{"compound": "CaMgIn4", "space_group": "P4/mmm", "method": "r²SCAN", "hyperbolic bandwidth [eV]": 0.00, "chroma C*": 2, "CIELAB lightness": 93, "CIE a*": -1, "b* color value (+ yellow, − blue)": 2, "lowest plasma energy E_p over electric-field directions [eV]": 5.73}
{"compound": "tetragonal BiSeTh", "space_group": "P4/nmm", "method": "r2SCAN+rVV10", "hyperbolic bandwidth [eV]": 0.62, "chroma C*": 7, "CIELAB lightness": 68, "CIE a*": -1, "b* color value (+ yellow, − blue)": -7, "lowest plasma energy E_p over electric-field directions [eV]": 1.51}
{"compound": "LiAuIn4", "space_group": "I4/mcm", "method": "r²SCAN", "hyperbolic bandwidth [eV]": 0.00, "chroma C*": 1, "CIELAB lightness": 89, "CIE a*": 1, "b* color value (+ yellow, − blue)": 0.00, "lowest plasma energy E_p over electric-field directions [eV]": 5.02}
{"compound": "tetragonal Bi2Pd", "method": "r2SCAN+rVV10", "hyperbolic bandwidth [eV]": 0.00, "chroma C*": 1, "CIELAB lightness": 82, "CIE a*": -1, "b* color value (+ yellow, − blue)": -1, "lowest plasma energy E_p over electric-field directions [eV]": 5.65}
{"compound": "tetragonal CaGa2Pt2", "space_group": "I4/mmm", "method": "r²SCAN", "hyperbolic bandwidth [eV]": 0.00, "chroma C*": 19, "CIELAB lightness": 85, "CIE a*": -1, "b* color value (+ yellow, − blue)": 19, "lowest plasma energy E_p over electric-field directions [eV]": 4.79}
{"compound": "cubic AgBiLi2", "space_group": "Fm-3m", "method": "r²SCAN", "hyperbolic bandwidth [eV]": 0.00, "chroma C*": 11, "CIELAB lightness": 82, "CIE a*": -7, "b* color value (+ yellow, − blue)": -8, "lowest plasma energy E_p over electric-field directions [eV]": 4.60}
{"compound": "BaRhPd", "space_group": "Imma", "method": "r²SCAN", "hyperbolic bandwidth [eV]": 0.00, "chroma C*": 4, "CIELAB lightness": 74, "CIE a*": 4, "b* color value (+ yellow, − blue)": 2, "lowest plasma energy E_p over electric-field directions [eV]": 2.93}
{"compound": "rhombohedral Cl6Cu2Ir", "space_group": "R-3", "method": "r²SCAN", "hyperbolic bandwidth [eV]": 0.00, "chroma C*": 8, "CIELAB lightness": 52, "CIE a*": -8, "b* color value (+ yellow, − blue)": -3, "lowest plasma energy E_p over electric-field directions [eV]": 0.80}